Calculated properties

HSE06 ΔSCF on r2SCAN+rVV10 geometries run on clean m-HfO2(-111), surface Hf atom (bonded to 6 O, and to Cl of the adsorbate; 1.3 Å below the adsorbate-free surface's top heavy atom; one of 4 alike) beside reacted GeCl4 (split into Cl3Ge (on Hf and O) and Cl (on Hf)), 0.76 nm⁻² coverage (remark: its lab check passed, but had no case like this; other products may be lower; less sure for a transition metal in a compound) finished: ΔBE(Hf 4f7/2) vs. the substrate peak = 0.12 eV